Simulation summary

gaseous [(CuBr)2]⁺, doublet, cation of: copper monobromide dimer; ωB97X-D3(BJ); Cu–Cu distance: 2.723 angstrom; distance between the closest pair of copper and bromine atoms: 2.315 angstrom
interstitial H in amorphous In-Ga oxide (In:Ga = 1:1), charge +1, as a hydroxyl whose O is bonded to Ga at 1.85 Å, In at 2.14 Å, with the next O 1.77 Å from H; DFT (r2SCAN) (remark: a learned potential made the glass; this method's wavenumbers just missed their lab check); harmonic vibrational frequency of the O-H stretch: 3277 cm⁻¹; O–H bond distance: 0.989 angstrom; Bader atomic charge of H: 0.63 e
gaseous AsOF, name: fluorooxoarsenic; ωB97M-V//ωB97X-D3(BJ) (remark: not checked against measurements); IP_vert: 11.62 eV; adiabatic IE: 11.24 eV; E(neutral) − E(anion) with both at the neutral equilibrium geometry: 1.04 eV; adiabatic electron affinity EA_ad: 1.29 eV; vertical detachment energy (VDE) of the anion: 1.48 eV
capture of a free electron by vapor-phase AsCl2(SH) with dissociation to AsCl2⁻ + SH; ωB97M-V//ωB97X-D3(BJ) (remark: not checked against measurements; a ground state's spin is unsure); minimum energy thermochemically required for the reaction at 0 K: 0.70 eV
atomically smooth, adsorbate-free Al-terminated IrAl(100) with the CsCl structure, primitive 2D unit cell of the surface; LAK + Boltzmann transport (remark: the same calculation in r2SCAN missed its lab check on pure metals); degree of diffuse electron scattering, 1 - p (0 when purely specular): 0.002; slope of film resistivity versus inverse thickness per surface, thick-film limit: 0.08 μΩ cm nm; diffuse fraction (1 − p) for the unrelaxed atomic positions, 0 for mirror-like reflection: 0.004; thickness-normalised excess resistivity Δρ·d for one surface of a thick film, 100% diffuse scattering: 53.61 μΩ cm nm
α-cristobalite SiO2(101) with 4.9 single silanols per nm², C atom (bonded to 3 H and O; one of 4 alike) of intact adsorbed Hf(OMe)4, coverage 0.61 per nm²; PBEsol ΔSCF on r2SCAN+rVV10 geometries (remark: its lab check passed, but had no case like this); C 1s BE (vs. E_vac of the adsorbate-free surface, one-point calibration to experiment): 291.32 eV
pristine TiN(100), reaction MoCl5 → MoCl4* + Cl* at a full inhibitor layer of 1-hexyne (bound by BuCCH → C6H9* + ½ H2; 5.6 per nm²), in-plane cell area 1.78 nm²; rev-vdW-DF2//r2SCAN+rVV10 (remark: not checked against measurements; the inhibitors move aside, over an unknown barrier; the top may be a constrained point on the way into the layer); apparent barrier (transition state vs. separated reactants): 0.23 eV; shift of the transition-state energy by the inhibitor, inhibited less uninhibited surface, each at its best site: 5.06 eV
(CH3)3CN-covered Si-terminated TaSi2(10-12), slab cell with a surface area of 2.04 nm²; rev-vdW-DF2 (remark: not checked against measurements; the surface itself rearranges; a forced packing, past saturation); average formation energy per adsorbate at a coverage of 4.4 nm⁻², relative to gas-phase CH4, NH3 and H2: 2.67 eV
amorphous In-Ga-Zn-O (In:Ga:Zn = 3:2:1), In atom (neighbours O at 2.09, 2.10, 2.13, 2.15, 2.42 and 2.51 Å; nearest metal Ga at 3.09 Å; 2.32 Å from the defect) at an O vacancy (charge +1; the missing O was bonded to 2 In and 2 Ga; nearest metals In at 2.1 Å, Ga at 2.3 Å, In at 2.3 Å, Ga at 2.4 Å and In at 3.0 Å); DFT (r2SCAN) (remark: not checked against measurements; a learned potential made the glass; it may ionize in a larger cell; this method's Ga and In couplings were 30 to 70% too small in two measured radicals; the isotropic part lacks core polarization; this form is never the stable one in HSE06); ¹¹⁵In Fermi contact hyperfine coupling: 160 MHz; principal hyperfine parameter A_ii of ¹¹⁵In (smallest in magnitude): 160 MHz; A_mid(¹¹⁵In) (hyperfine principal value of intermediate magnitude): 160 MHz; largest-magnitude eigenvalue of the In-115 hyperfine matrix: 162 MHz
HfZrO4 (hafnium zirconate) (Pc, No. 7), defect pair of N at the O position and F at the O position (NO–FO), polar orthorhombic phase, Hf and Zr in alternate (001) planes, charge 0, on the O site with 2 Zr at 2.04 to 2.16 Å and 1 Hf at 2.13 Å and the O site with 2 Hf at 2.12 to 2.24 Å and 2 Zr at 2.15 to 2.26 Å, atom: F with 2 Zr at 2.12 to 2.33 Å, 1 Hf at 2.26 Å, 1 N at 2.53 Å and 3 O at 2.66 to 2.74 Å, part of the defect; HSE06 ΔSCF on r2SCAN geometries (remark: such values missed their lab check, which had only other elements); F 1s XPS chemical shift vs. F on the O site (q = +1): -0.28 eV
Ia-3 phase of In2O3 in which hafnium substitutes for 6.25% of the indium atoms (1.9×10²¹ dopants per cm³), neutral dopant in a periodic supercell, site coordinated by 6 O, undoped r2SCAN lattice parameters, site symmetry 2, without SOC; TASK on r2SCAN geometries (remark: not checked against measurements; another form is close in energy, and other methods may prefer it); change in VBM energy due to doping, with the host atom cores as reference: -0.107 eV; valence-band-edge spectral weight after doping: 90 %; projection of the VBM state onto Hf: 0.2 %; CBM shift upon doping, with host-core alignment: 0.016 eV; spectral weight retained by the conduction band edge: 98 %; fraction of the conduction band edge state on hafnium: 1.5 %
a-TiO2 slab with 4.1 surface OH per nm², full inhibitor layer of butanethiol (bound by BuSH + OH* → C4H9S* + H2O), surface cell area 1.46 nm², 2.7 molecules nm⁻²; ωB97M-V//r2SCAN+rVV10 (remark: r2SCAN+rVV10 missed its lab check on layers' densities and losses; one patch of a glass that a learned potential made; the full layer is unfavourable at 200 °C and 100 Pa); mean reaction energy per molecule: 0.07 eV; reaction energy of putting back the most weakly held molecule: 0.18 eV
A-type lanthanum(III) oxide, Zr at the La position (ZrLa), overall spin moment 0 μB when the defect charge is +1, 1 μB when it is 0, metastable arrangement when it is +1; DFT (r2SCAN) (remark: such values missed their lab check); Franck–Condon energy E_FC in final charge state +1, from the ground-state geometry of initial charge state 0: 0.99 eV; Huang–Rhys S of the final charge state +1 after a vertical transition at the geometry of charge state 0: 28; ħΩ (charge +1, +1/0 configuration coordinate): 29 meV; ħΩ (charge 0, +1/0 configuration coordinate): 26 meV
single gas-phase pair of neutral Zn and La atoms, most stable electronic state found, E = 0 for the dissociated atoms; scalar-relativistic MP2 (remark: not checked against measurements); interaction energy at a separation of 0.9 Å: 277.3 eV; interaction energy at a separation of 1 Å: 172.2 eV; interaction energy at a separation of 1.1 Å: 111.0 eV; interaction energy at a separation of 1.2 Å: 73.45 eV; interaction energy at a separation of 1.3 Å: 49.35 eV; interaction energy at a separation of 1.4 Å: 33.41 eV
SiH2(NEt2)2 adsorbed on Si(100)-(2×1), with one H on each dimer atom, intact molecule, surface coverage 0.42 nm^-2; RPBE-D3//r2SCAN+rVV10 (remark: not checked against measurements); adsorption energy, negative when adsorption is favourable: -0.52 eV
amorphous In-Ga-Zn-O (In:Ga:Zn = 5:1:6), Zn atom (bonded to 3 O; to 5 O without the defect; 3.32 Å from the defect) at interstitial H (charge -1; as a hydroxyl; nearest metals Zn at 2.3 Å, Zn at 2.3 Å, Zn at 2.5 Å, In at 2.6 Å and Ga at 2.7 Å); LAK on r2SCAN geometries (remark: such values missed their lab check; a learned potential made the glass; it may ionize in a larger cell; metals trap two of the electrons, and in HSE06 such forms are almost never as stable as charge +1; includes a lasting rearrangement of the glass); nuclear quadrupole coupling constant C_Q of ⁶⁷Zn: 32.7 MHz
P21/c-ZrO2, coherent with the (101) plane of the polar phase at +1% biaxial strain, in its own most stable orientation; DFT (r2SCAN) (remark: not checked against measurements); mean static relative permittivity at constant strain: 23.6; static permittivity normal to the film (at fixed strain, with its long axis in the film's plane and its twofold axis at about 45° to the film's normal): 24.0; mean optical dielectric constant: 5.03; lowest principal static κ at fixed strain: 19.7; middle eigenvalue of the static dielectric tensor at fixed strain: 23.9; largest principal static dielectric constant at fixed strain: 27.2
intermediate formed when RhCl(CO)2 undergoes gas-phase ligand exchange with SiH2Cl2 to yield RhH(CO)2 and SiHCl3, singlet, with only the breaking Rh–Cl and forming Rh–H bonds present among the reacting bonds; ωB97X-D3(BJ); Rh–Cl distance (bond broken in the reaction): 2.32 angstrom; Mayer bond order of the Rh–Cl bond broken in the reaction: 0.92; Si–H distance (bond broken in the reaction): 2.00 angstrom; Mayer bond order of the Si–H bond broken in the reaction: 0.22; distance between the Rh and H atoms that become bonded in the reaction: 1.57 angstrom; Rh-H Mayer bond order (bond formed by the reaction): 0.74
gas-phase protolysis MoCp(CO)2(NO) + HCOOH → Mo(HCOO)(CO)2(NO) + CpH; transition-state theory with Eckart tunneling on PW6B95-D3(BJ)//ωB97X-D3(BJ) (remark: the same calculation in ωB97M-V missed its lab check on rates); log10 of the bimolecular rate constant in cm³/(molecule·s) at 100 °C (high-pressure limit): -33.0; log10 of the bimolecular rate constant in cm³/(molecule·s) at 200 °C (high-pressure limit): -29.2; log10 of the bimolecular rate constant in cm³/(molecule·s) at 300 °C (high-pressure limit): -26.8; log10 of the bimolecular rate constant in cm³/(molecule·s) at 400 °C (high-pressure limit): -25.0
Cu_Sc substitutional defect at the coincidence interface between Al3Sc(111) and O-terminated SiO2(0001) (α-quartz), one solute per 0.87 nm² of interface, lattice-matched at 3:4 surface cells with a 30° twist, mismatch strain of 1.7% and 1.7% taken up by SiO2; DFT (r2SCAN) (remark: this method missed its lab check; an idealized interface, with no sites tried inside the SiO2; the partner has distorted; a lower structure may exist; the conductor would break within itself first; the fracture surfaces are metastable; the bare oxygen-rich face may have a lower form); Rice-Wang change in cleavage work per impurity atom (negative when embrittling), impurity left on the Al3Sc side of the cleaved interface: -0.78 eV; ΔW_sep/A, solute on the Al3Sc fracture surface: -0.14 J/m²
thorium at the coincidence-lattice interface of iridium (111) with the nitrogen-terminated (0001) face of WC-type TaN, solute at the most compressed of the Ir sites, 1.02 nm² of interface per solute, matching 16:13 surface unit cells, rotated 13.9°, TaN at 2.7% and 2.7% strain; DFT (r2SCAN) (remark: not checked against measurements; an idealized interface, with no sites tried inside the TaN; the solute relaxes over 1 Å off that site); energy change on moving the solute from a substitutional site in bulk Ir to the segregation site: -2.89 eV
gas-phase dissociation Cu(acac)(PF3) → Cu(acac) + PF3, acac: acetylacetonato; PBE0-D3(BJ)//ωB97X-D3(BJ) (remark: not checked against measurements); dissociation energy at 0 K: 1.48 eV
amorphous In-Ga-Zn-O (In:Ga:Zn = 3:1:2), In atom (bonded to 5 O and 1 H; to 6 O without the defect; 2.29 Å from the defect) at an O vacancy holding two H (charge +2; as one H on metal and a hydroxyl; the missing O was bonded to 2 In and 1 Ga; nearest metals In at 2.1 Å, In at 2.4 Å, Ga at 2.4 Å, Ga at 3.2 Å and Zn at 3.5 Å); HSE06 on r2SCAN geometries (remark: such values missed their lab check, which had only other elements; a learned potential made the glass); ¹¹⁵In quadrupolar coupling constant C_Q: -232 MHz
H at a subsurface interstitial site of Si-terminated NiSi2(111), H coverage of 2.0 atoms/nm², most favorable site 2.58 to 5.16 Å beneath the surface; rev-vdW-DF2; ν_min(H) (lowest of 3 modes, fixed host): 856 cm⁻¹; second lowest of the three H normal-mode frequencies in a rigid host: 859 cm⁻¹; vibrational wavenumber of H in the frozen host (highest of its three modes): 925 cm⁻¹